First-principles data

[HISS] CsUF6 in R-3: theoretical VBM–CBM gap = 6.16 eV
[HSE06] AuF₆V in R-3, [0001] axis strained uniaxially by +2%: theoretical VBM–CBM gap = 1.94 eV
[rMS-RPBEl] In₃LaMgPt in Pmma, biaxial ε∥ = -4.5%, (001) plane: theoretical VBM–CBM gap = 0.00 eV
[r2SCAN] BaNb₅O₈ in P4/m, biaxial ε∥ = +1.5%, (001) plane: theoretical VBM–CBM gap = 0.00 eV